Computed values

[PBE] tetragonal Pb3 Sn1 Te4 [No. 123], +2.4% equibiaxial strain in (001), other strain components zero: theoretical band gap = 0.51 eV